Computed values

Formula; Symmetry; Case; Functional; Result
MnCu2Al Heusler alloy; Fm-3m; (110) surface, 8.3 Å film; HSE06; "near-Fermi-level density of states (DOS, window half-width ≈ 0.2 eV) 0.278 states/eV per atom; maximum atom-resolved spin moment 4.369 Bohr magnetons"
Cu1 Sr2; I4/mcm; (100) surface, 11.4 Å film; HISS; near-Fermi-level density of states (DOS, window half-width ≈ 0.2 eV) 0.704 states/eV per atom
Ba2 S2 Se2 Ta1; I4/mmm; (100) surface, 11.9 Å film; rev-vdW-DF2; near-Fermi-level density of states (DOS, window half-width ≈ 0.2 eV) 0.431 states/eV per atom
Sn2 Ta1; P6422; -; LDA; near-Fermi-level density of states (DOS, window half-width ≈ 0.2 eV) 0.505 states/eV per atom